Crystal & Space group & Case & Method & Result & experiment \\
\hline
orthorhombic Cd$_4$Pd$_3$AuPb$_4$ & C222 & - & DFT (PBEsol) & density 11.52 g/cm³; mean distance to the nearest neighbour 2.839 Å; lattice constant a 9.497 Å; lattice constant b 9.646 Å; lattice constant c 5.648 Å; mean distance from the Cd site to its 15 nearest neighbours 3.327 Å & - \\
cubic Mg$_3$Ag$_2$S$_4$ & P$\bar{4}$3m & - & DFT (PBEsol) & density 3.534 g/cm³; mean distance to the nearest neighbour 2.514 Å; lattice constant a 5.808 Å; mean distance from the S site to its 5 nearest neighbours 2.515 Å & - \\
SnZn4S5 & R3m & - & DFT (PBE) & density 4.181 g/cm³; mean distance to the nearest neighbour 2.400 Å; lattice constant a 3.878 Å; lattice constant c 49.46 Å; mean distance from the Sn site to its 4 nearest neighbours 2.843 Å & - \\
tetragonal Hf$_2$N$_2$O & I4/mmm & - & DFT (PBEsol) & density 7.830 g/cm³; mean distance to the nearest neighbour 2.012 Å; lattice constant a 3.966 Å; lattice constant c 10.82 Å; mean distance from the Hf site to its 4 nearest neighbours 2.079 Å & - \\
hexagonal tungsten trisulfide (WS$_3$) & P6/mmm & - & DFT (PBE) & density 4.151 g/cm³; mean distance to the nearest neighbour 2.346 Å; lattice constant a 9.106 Å; lattice constant c 4.680 Å; mean distance from the S site to its 2 nearest neighbours 2.348 Å & - \\
RuNiCuAl2 & I4mm & - & DFT (PBE) & density 7.019 g/cm³; mean distance to the nearest neighbour 2.483 Å; lattice constant a 3.109 Å; lattice constant c 13.57 Å; mean distance from the Cu site to its 14 nearest neighbours 2.757 Å & - \\
SbNbP2I2 & P-6m2 & - & PBE+D3(BJ) & density 6.272 g/cm³; mean distance to the nearest neighbour 2.751 Å; lattice constant a 3.586 Å; lattice constant c 12.61 Å; mean distance from the I site to its 3 nearest neighbours 2.830 Å & - \\
cubic Si$_4$GeC$_3$ & P$\bar{4}$3m & -2% (110) biaxial strain & DFT (PBE) & density 3.652 g/cm³; mean distance to the nearest neighbour 1.980 Å; shortest distance from Ge to its first shell of neighbours 2.202 Å; longest distance from Ge to its first shell of neighbours 2.212 Å; strain normal to the (110) plane 1.017 % & - \\
rhombohedral MnZnC$_2$O$_6$ & R$\bar{3}$ & - & DFT (r2SCAN) & density 4.071 g/cm³; mean distance to the nearest neighbour 1.462 Å; lattice constant a 4.717 Å; lattice constant c 15.26 Å; mean distance from the Mn site to its 6 nearest neighbours 2.186 Å & - \\
tetragonal GeAs$_2$S$_2$Te$_2$ & I$\bar{4}$m2 & - & DFT (PBEsol) & density 5.683 g/cm³; mean distance to the nearest neighbour 2.652 Å; lattice constant a 5.561 Å; lattice constant c 10.24 Å; mean distance from the As site to its 6 nearest neighbours 2.759 Å & - \\
hexagonal Ru$_2$Ni$_2$GeSi & P$\bar{6}$m2 & - & DFT (PBE) & density 9.247 g/cm³; mean distance to the nearest neighbour 2.428 Å; lattice constant a 3.999 Å; lattice constant c 5.447 Å; mean distance from the Ru site to its 14 nearest neighbours 2.687 Å & - \\
body-centered cubic palladium & - & - & DFT (r2SCAN) & density 11.72 g/cm³; mean distance to the nearest neighbour 2.696 Å; lattice constant a 3.113 Å; shortest distance from Pd to another atom 2.696 Å & Pd (Fm-3m): density = 12.02 g/cm³ (at STP) \\